{"formula": "TiPdSi2", "sg": "Pmc21", "xc": "PBEsol", "formation enthalpy [eV per atom]": -0.55}
{"formula": "Mn2SeSO8", "sg": "Amm2, no. 38", "xc": "r2SCAN", "formation enthalpy [eV per atom]": -1.50}